Simulation summary

## gaseous Zn(NEtMe), name: (ethylmethylamido)zinc
ωB97X-D3(BJ) results
Hirshfeld atomic charge of Zn: 0.27 e
NMeEt ligand charge (Hirshfeld): -0.27 e
net Hirshfeld spin population at the Zn site: 0.86
Hirshfeld spin population of the ethylmethylamido group: 0.14

## gaseous ZnHBr, name: bromohydridozinc
ωB97X-D3(BJ) results
Hirshfeld atomic charge of Zn: 0.43 e
Hirshfeld atomic charge of H: -0.14 e
Hirshfeld atomic charge of Br: -0.29 e

## gaseous ZnMe(OCH2CF3), name: methyl(2,2,2-trifluoroethoxo)zinc
ωB97X-D3(BJ) results
Hirshfeld atomic charge of Zn: 0.54 e
charge on the methyl ligand from Hirshfeld population analysis: -0.19 e
Hirshfeld charge on the 2,2,2-trifluoroethoxo ligand: -0.35 e

## gaseous ZnMe(O2CH)⁺, doublet, cation of: (formato)(methyl)zinc
ωB97X-D3(BJ) results
Hirshfeld atomic charge of Zn: 0.81 e
charge on the methyl ligand from Hirshfeld population analysis: 0.34 e
Hirshfeld charge on the formato ligand: -0.15 e
net Hirshfeld spin population at the Zn site: 0.20
Hirshfeld spin population on the methyl ligand: 0.72
Hirshfeld spin population on the formato ligand: 0.08

## gaseous ZnEt(iPr)⁺, doublet, cation of: ethyl(isopropyl)zinc
ωB97X-D3(BJ) results
Hirshfeld atomic charge of Zn: 0.59 e
Hirshfeld partial charge on the ethyl (Et) ligand: 0.06 e
Hirshfeld charge q(iPr): 0.34 e
net Hirshfeld spin population at the Zn site: 0.07
Hirshfeld ρ_spin(C₂H₅): 0.24
Hirshfeld spin population on the isopropyl ligand: 0.68

## gaseous ZnH(NEtMe)⁺, doublet, cation of: (ethylmethylamido)hydridozinc
ωB97X-D3(BJ) results
Hirshfeld atomic charge of Zn: 0.59 e
Hirshfeld charge on the terminal H atom bonded to the central Zn: -0.09 e
NMeEt ligand charge (Hirshfeld): 0.50 e
net Hirshfeld spin population at the Zn site: 0.04
Hirshfeld spin density on the terminal H of the central Zn atom: -0.01
Hirshfeld spin population of the ethylmethylamido group: 0.96

## gaseous Zn(MeCp)⁻, singlet, rearranged, anion of: (methylcyclopentadienyl)zinc
ωB97X-D3(BJ) results
Hirshfeld atomic charge of Zn: -0.19 e

## gaseous ZnEt(NMe2)⁻, doublet, anion of: (dimethylamido)(ethyl)zinc
ωB97X-D3(BJ) results
remark: the ion is at best metastable
Hirshfeld atomic charge of Zn: -0.01 e
Hirshfeld partial charge on the ethyl (Et) ligand: -0.44 e
dimethylamido ligand charge (Hirshfeld): -0.55 e
net Hirshfeld spin population at the Zn site: 0.73
Hirshfeld ρ_spin(C₂H₅): 0.15
dimethylamido ligand spin population from Hirshfeld analysis: 0.12

## gaseous ZnMe(NEt2)⁻, doublet, anion of: (diethylamido)(methyl)zinc
ωB97X-D3(BJ) results
remark: the ion is at best metastable
Hirshfeld atomic charge of Zn: 0.03 e
charge on the methyl ligand from Hirshfeld population analysis: -0.42 e
Hirshfeld partial charge on the diethylamino group: -0.61 e
net Hirshfeld spin population at the Zn site: 0.69
Hirshfeld spin population on the methyl ligand: 0.14
sum of Hirshfeld atomic spin populations over the diethylamido ligand: 0.17

## gaseous Zn(NHMe)⁺, singlet, cation of: (methylamido)zinc
ωB97X-D3(BJ) results
remark: a ground state's spin is unsure; the ion is at best metastable
Hirshfeld atomic charge of Zn: 0.85 e
Hirshfeld charge on the methylamido ligand: 0.15 e

## gaseous ZnEtF, name: ethylfluorozinc
ωB97X-D3(BJ) results
Hirshfeld atomic charge of Zn: 0.57 e
Hirshfeld partial charge on the ethyl (Et) ligand: -0.18 e
Hirshfeld atomic charge of F: -0.40 e

## gaseous ZnCp2, name: bis(cyclopentadienyl)zinc
ωB97X-D3(BJ) results
Hirshfeld atomic charge of Zn: 0.49 e
least positive Hirshfeld charge on one cyclopentadienyl ligand: -0.29 e
most positive Hirshfeld charge on one cyclopentadienyl ligand: -0.20 e

## gaseous Zn(tBu)2⁺, doublet, cation of: bis(tert-butyl)zinc
ωB97X-D3(BJ) results
Hirshfeld atomic charge of Zn: 0.54 e
Hirshfeld charge on each tert-butyl ligand: 0.23 e
net Hirshfeld spin population at the Zn site: 0.01
Hirshfeld spin population on each tert-butyl ligand: 0.49

## gaseous ZnH(NMe2)⁺, doublet, cation of: (dimethylamido)hydridozinc
ωB97X-D3(BJ) results
Hirshfeld atomic charge of Zn: 0.63 e
Hirshfeld charge on the terminal H atom bonded to the central Zn: -0.08 e
dimethylamido ligand charge (Hirshfeld): 0.45 e
net Hirshfeld spin population at the Zn site: 0.04
Hirshfeld spin density on the terminal H of the central Zn atom: -0.01
dimethylamido ligand spin population from Hirshfeld analysis: 0.97

## gaseous Zn(allyl)Me⁻, doublet, anion of: (allyl)(methyl)zinc
ωB97X-D3(BJ) results
remark: the ion is at best metastable
Hirshfeld atomic charge of Zn: -0.04 e
Hirshfeld charge of the allyl group: -0.54 e
charge on the methyl ligand from Hirshfeld population analysis: -0.42 e
net Hirshfeld spin population at the Zn site: 0.71
Hirshfeld spin population on the allyl ligand: 0.16
Hirshfeld spin population on the methyl ligand: 0.14

## gaseous ZnH(vinyl)⁻, doublet, anion of: hydrido(vinyl)zinc
ωB97X-D3(BJ) results
remark: more diffuse functions might bind the anion more; the ion is at best metastable
Hirshfeld atomic charge of Zn: -0.21 e
Hirshfeld charge on the terminal H atom bonded to the central Zn: -0.26 e
Hirshfeld partial charge on the CH=CH2 group: -0.53 e
net Hirshfeld spin population at the Zn site: 0.77
Hirshfeld spin density on the terminal H of the central Zn atom: 0.06
Hirshfeld spin density on the vinyl ligand: 0.17

## gaseous ZnCl2(PH3), name: dichloro(phosphine)zinc
ωB97X-D3(BJ) results
Hirshfeld atomic charge of Zn: 0.43 e
partial charge per Cl atom (Hirshfeld): -0.35 e
Hirshfeld (stockholder) charge on the phosphane ligand: 0.27 e

## gaseous ZnH(tBu)⁺, doublet, cation of: (tert-butyl)hydridozinc
ωB97X-D3(BJ) results
Hirshfeld atomic charge of Zn: 0.61 e
Hirshfeld charge on the terminal H atom bonded to the central Zn: -0.06 e
t-butyl Hirshfeld charge: 0.45 e
net Hirshfeld spin population at the Zn site: 0.15
Hirshfeld spin density on the terminal H of the central Zn atom: 0.08
Hirshfeld spin population on the tert-butyl ligand: 0.77

## gaseous ZnH(OtBu), name: (tert-butoxo)hydridozinc
ωB97X-D3(BJ) results
Hirshfeld atomic charge of Zn: 0.47 e
Hirshfeld charge on the terminal H atom bonded to the central Zn: -0.15 e
Hirshfeld charge on the tert-butoxide ligand: -0.32 e

## gaseous Zn(OEt)2, name: diethoxozinc
ωB97X-D3(BJ) results
Hirshfeld atomic charge of Zn: 0.61 e
Hirshfeld charge on each ethoxo ligand: -0.31 e

## gaseous ZnMe(SiCl3)⁻, doublet, anion of: methyl(trichlorosilyl)zinc
ωB97X-D3(BJ) results
Hirshfeld atomic charge of Zn: 0.03 e
charge on the methyl ligand from Hirshfeld population analysis: -0.37 e
Hirshfeld charge on the trichlorosilyl ligand: -0.66 e
net Hirshfeld spin population at the Zn site: 0.66
Hirshfeld spin population on the methyl ligand: 0.11
Hirshfeld spin population on the trichlorosilyl ligand: 0.23

## gaseous ZnMePh, name: methyl(phenyl)zinc
ωB97X-D3(BJ) results
Hirshfeld atomic charge of Zn: 0.49 e
charge on the methyl ligand from Hirshfeld population analysis: -0.23 e
Hirshfeld charge on the phenyl ligand: -0.26 e

## gaseous ZnEt2(NMe3)⁺, doublet, cation of: diethyl(trimethylamine)zinc
ωB97X-D3(BJ) results
Hirshfeld atomic charge of Zn: 0.52 e
least positive Hirshfeld charge on one ethyl ligand: -0.09 e
most positive Hirshfeld charge on one ethyl ligand: 0.17 e
Hirshfeld charge on the trimethylamine ligand: 0.40 e
net Hirshfeld spin population at the Zn site: 0.12
lowest Hirshfeld spin population on one ethyl ligand: 0.14

## gaseous ZnPh2⁺, doublet, cation of: diphenylzinc
ωB97X-D3(BJ) results
Hirshfeld atomic charge of Zn: 0.58 e
least positive Hirshfeld charge on one phenyl ligand: -0.08 e
most positive Hirshfeld charge on one phenyl ligand: 0.50 e
net Hirshfeld spin population at the Zn site: 0.06
lowest Hirshfeld spin population on one phenyl ligand: 0.03
highest Hirshfeld spin population on one phenyl ligand: 0.91

## gaseous ZnEt2(NHMe2), name: (dimethylamine)diethylzinc
ωB97X-D3(BJ) results
Hirshfeld atomic charge of Zn: 0.41 e
Hirshfeld charge on each ethyl group: -0.29 e
Hirshfeld charge on the dimethylamine ligand: 0.18 e

## gaseous Zn(iPr)⁻, singlet, anion of: isopropylzinc
ωB97X-D3(BJ) results
Hirshfeld atomic charge of Zn: -0.41 e
Hirshfeld charge q(iPr): -0.59 e

## gaseous ZnEt(OEt), name: ethoxo(ethyl)zinc
ωB97X-D3(BJ) results
Hirshfeld atomic charge of Zn: 0.53 e
Hirshfeld partial charge on the ethyl (Et) ligand: -0.20 e
sum of Hirshfeld atomic charges over the ethoxo ligand: -0.34 e

## gaseous ZnMe(NC4H8)⁻, doublet, anion of: methyl(pyrrolidino)zinc
ωB97X-D3(BJ) results
remark: the ion is at best metastable
Hirshfeld atomic charge of Zn: -0.01 e
charge on the methyl ligand from Hirshfeld population analysis: -0.42 e
Hirshfeld charge on the pyrrolidino ligand: -0.57 e
net Hirshfeld spin population at the Zn site: 0.73
Hirshfeld spin population on the methyl ligand: 0.14
Hirshfeld spin population on the pyrrolidino ligand: 0.13

## gaseous ZnMeEt⁺, doublet, cation of: ethyl(methyl)zinc
ωB97X-D3(BJ) results
Hirshfeld atomic charge of Zn: 0.65 e
charge on the methyl ligand from Hirshfeld population analysis: 0.02 e
Hirshfeld partial charge on the ethyl (Et) ligand: 0.33 e
net Hirshfeld spin population at the Zn site: 0.10
Hirshfeld spin population on the methyl ligand: 0.21
Hirshfeld ρ_spin(C₂H₅): 0.69

## gaseous ZnMe(iPr), name: isopropyl(methyl)zinc
ωB97X-D3(BJ) results
Hirshfeld atomic charge of Zn: 0.48 e
charge on the methyl ligand from Hirshfeld population analysis: -0.24 e
Hirshfeld charge q(iPr): -0.24 e

## gaseous ZnEt(vinyl)⁺, doublet, cation of: ethyl(vinyl)zinc
ωB97X-D3(BJ) results
Hirshfeld atomic charge of Zn: 0.63 e
Hirshfeld partial charge on the ethyl (Et) ligand: 0.34 e
Hirshfeld partial charge on the CH=CH2 group: 0.03 e
net Hirshfeld spin population at the Zn site: 0.10
Hirshfeld ρ_spin(C₂H₅): 0.70
Hirshfeld spin density on the vinyl ligand: 0.20

## gaseous ZnCl2⁻, doublet, anion of: zinc dichloride
ωB97X-D3(BJ) results
Hirshfeld atomic charge of Zn: 0.02 e
partial charge per Cl atom (Hirshfeld): -0.51 e
net Hirshfeld spin population at the Zn site: 0.80
integrated spin density on each Cl atom (Hirshfeld partitioning): 0.10